HSE06 on r²SCAN+rVV10 geometries run on polar orthorhombic (Pca21) ZrO₂ with K on 6.25% of the cation sites and compensating vacancies on 4.69% of the O sites, stress-free, one quasi-random Zr30K2O61 cell, uniform polarization reversal through the tetragonal structure (remark: not checked against measurements; a more distorted form of the stress-free polar phase is lower; the tetragonal structure is distorted; the reversed state isn't stable) finished: barrier to reach the tetragonal phase = 12.0 meV per formula unit
r²SCAN+rVV10 run on polar orthorhombic (Pca21) ZrO₂ with Pr on 12.5% of the cation sites and compensating vacancies on 3.12% of the O sites, stress-free, one quasi-random Zr28Pr4O62 cell, uniform polarization reversal through the tetragonal structure (remark: not checked against measurements; the polar phase is strongly distorted; the tetragonal structure is distorted; the reversed state isn't stable) finished: barrier to reach the tetragonal phase = 6.1 meV per formula unit